Computed values

Formula  Space group  Method  Result
FrTl4F5  No. 12  r2SCAN  Fr-site Vzz -12.3 ×10²¹ V/m²; η of the EFG at Fr 0.57
pyrochlore Hg2Nb2O7  -  r2SCAN  Nb-site Vzz 1.13 ×10²¹ V/m²; η of the EFG at Nb 0.00; modulus of the niobium nuclear quadrupole coupling e²Qq/h 8.73 MHz; highest Nb NQR frequency 1.45 MHz
SrRh2P2  No. 139  r2SCAN  Sr-site Vzz -2.04 ×10²¹ V/m²; η of the EFG at Sr 0.00; modulus of the strontium nuclear quadrupole coupling e²Qq/h 15.0 MHz; highest Sr NQR frequency 2.51 MHz; Rh-site Vzz 0.53 ×10²¹ V/m²; η of the EFG at Rh 0.00
CaAgGa  No. 62  r2SCAN  Ca-site Vzz 0.69 ×10²¹ V/m²; η of the EFG at Ca 0.56; modulus of the calcium nuclear quadrupole coupling e²Qq/h 0.685 MHz; highest Ca NQR frequency 0.142 MHz; Ag-site Vzz 6.83 ×10²¹ V/m²; η of the EFG at Ag 0.37
NiAgAu2  P4/mmm  r2SCAN  Ni-site Vzz -3.05 ×10²¹ V/m²; η of the EFG at Ni 0.00; modulus of the nickel nuclear quadrupole coupling e²Qq/h 12.0 MHz; highest Ni NQR frequency 5.98 MHz; Ag-site Vzz -1.93 ×10²¹ V/m²; η of the EFG at Ag 0.00
MnNi3Cu  C2  r2SCAN  Mn-site Vzz 0.89 ×10²¹ V/m²; η of the EFG at Mn 0.62; modulus of the manganese nuclear quadrupole coupling e²Qq/h 7.07 MHz; highest Mn NQR frequency 1.99 MHz
Ba2Au3Ga5  No. 72  r2SCAN  Ba-site Vzz 3.68 ×10²¹ V/m²; η of the EFG at Ba 0.23; modulus of the barium nuclear quadrupole coupling e²Qq/h 21.0 MHz; highest Ba NQR frequency 10.6 MHz
CsI7Br12  No. 2  r²SCAN+rVV10  Cs-site Vzz -4.46 ×10²¹ V/m²; η of the EFG at Cs 0.83; modulus of the cesium nuclear quadrupole coupling e²Qq/h 0.370 MHz; highest Cs NQR frequency 0.073 MHz
Sr8PdBi5  I-4  r²SCAN+rVV10  Pd-site Vzz -2.85 ×10²¹ V/m²; η of the EFG at Pd 0.00; modulus of the palladium nuclear quadrupole coupling e²Qq/h 45.4 MHz; highest Pd NQR frequency 13.6 MHz
KPbAsCl6  No. 149  r²SCAN+rVV10  As-site Vzz 0.36 ×10²¹ V/m²; η of the EFG at As 0.00; modulus of the arsenic nuclear quadrupole coupling e²Qq/h 2.71 MHz; highest As NQR frequency 1.35 MHz; Cl-site Vzz 11.8 ×10²¹ V/m²; η of the EFG at Cl 0.65
NiGeP3  No. 9  r2SCAN  Ni-site Vzz 1.98 ×10²¹ V/m²; η of the EFG at Ni 0.58; modulus of the nickel nuclear quadrupole coupling e²Qq/h 7.78 MHz; highest Ni NQR frequency 4.10 MHz; Ge-site Vzz 6.78 ×10²¹ V/m²; η of the EFG at Ge 0.23
MgAs2Se4  No. 12  r2SCAN  Mg-site Vzz 1.26 ×10²¹ V/m²; η of the EFG at Mg 0.05; modulus of the magnesium nuclear quadrupole coupling e²Qq/h 6.04 MHz; highest Mg NQR frequency 1.81 MHz; As-site Vzz -2.10 ×10²¹ V/m²; η of the EFG at As 0.55